With r2SCAN, we obtain for rhenium at the Σ5 (210)[001] symmetric tilt grain boundary in fcc copper (most stable site, one solute atom per 0.86 nm²) a shortest Re-Cu distance from the solute of 2.61 angstrom, a net Bader charge of the Re solute of 0.06 e, a magnetic moment of the Re solute (Hirshfeld) of 0.00 μB and a Voronoi polyhedral volume of the Re solute atom of 13.5 Å3.